Calculated properties

Task: estimate the r2SCAN+rVV10 result for the (10-1) surface plane of Ta<sub>2</sub>Se<sub>3</sub> in No. 11.
Answer: workfunction 4.61 eV

Q: What does r²SCAN give for the (11-1) surface plane of Rh<sub>4</sub>Ga<sub>13</sub> in No. 12?
A: The workfunction is 4.29 eV.

Task: estimate the r²SCAN result for the (20-21) surface plane of Mo<sub>4</sub>N<sub>3</sub> in No. 194.
Answer: workfunction 4.83 eV

Q: What does GGA-PBEsol give for the (10-12) surface plane of Mn5Si3-type Zr<sub>5</sub>Si<sub>3</sub> in No. 193?
A: The workfunction is 3.84 eV.

Q: What does DFT-LDA give for the (411) surface of Mo5Cr4 in I4/mmm (no spin)?
A: The workfunction is 4.62 eV.

Q: What does r²SCAN give for the (10-12) surface plane of HfTa<sub>2</sub>GeC<sub>2</sub> in No. 194?
A: The workfunction is 3.94 eV.

Task: estimate the r²SCAN result for the (211) surface plane of CsCl-type ScAg.
Answer: workfunction 3.43 eV

Q: What does r2SCAN+rVV10 give for the (102) surface of AgCu2SbSe4 in I-42m?
A: The workfunction is 5.45 eV.

Task: estimate the r²SCAN result for the (201) surface plane of La<sub>2</sub>Cu<sub>2</sub>Ag in No. 127.
Answer: workfunction 3.00 eV

Q: What does r2SCAN+rVV10 give for the (021) surface plane of PrGeBi in No. 63?
A: The workfunction is 4.30 eV.

Q: What does r²SCAN give for the (111) surface plane of HfIrCu in No. 63?
A: The workfunction is 4.33 eV.

Task: estimate the r²SCAN result for the (11-22) surface plane of 4H-barium ruthenate in No. 194.
Answer: workfunction 3.80 eV

Q: What does r²SCAN give for the (0001) surface plane of K<sub>6</sub>PdSi<sub>2</sub> in No. 166?
A: The workfunction is 1.84 eV.

Task: estimate the r²SCAN result for the (113) surface plane of Ag<sub>6</sub>ZnGa in No. 123.
Answer: workfunction 4.42 eV

Task: estimate the r²SCAN result for the (0001) surface of Hf2Os3Al in R-3m.
Answer: workfunction 3.84 eV

Task: estimate the r²SCAN result for the (001) surface plane of Hf<sub>2</sub>Cu<sub>2</sub>Ga<sub>3</sub> in No. 63.
Answer: workfunction 4.53 eV

Task: estimate the r²SCAN result for the (0001) surface plane of Mn<sub>3</sub>Ru<sub>2</sub>Si<sub>3</sub> in No. 193.
Answer: workfunction 4.01 eV

Task: estimate the r²SCAN result for the (011) surface plane of BaPd<sub>2</sub>SnSb in No. 11.
Answer: workfunction 2.62 eV

Q: What does r²SCAN give for the (120) surface plane of Zr<sub>6</sub>ON<sub>2</sub> in No. 58?
A: The workfunction is 3.75 eV.

Q: What does r²SCAN give for the (105) surface plane of Ac<sub>2</sub>BiO<sub>2</sub> in No. 139?
A: The workfunction is 3.06 eV.

Task: estimate the GGA-PBEsol result for the BaGa3Ru (310) surface in Pm-3m.
Answer: workfunction 3.64 eV

Q: What does r²SCAN give for the (100) surface plane of Ta<sub>3</sub>Fe<sub>3</sub>AlSi<sub>5</sub> in No. 71?
A: The workfunction is 4.19 eV.

Q: What does r²SCAN give for the (010) surface plane of La<sub>3</sub>Si in No. 62?
A: The workfunction is 2.49 eV.

Q: What does r²SCAN give for the (221) surface plane of Co<sub>3</sub>Ir in No. 221?
A: The workfunction is 4.83 eV.